formula	symmetry	system	theory	surface energy σ [J m⁻²]
monoclinic Sn2P2Se6	No. 7	(10-2) slab	r²SCAN+rVV10	0.29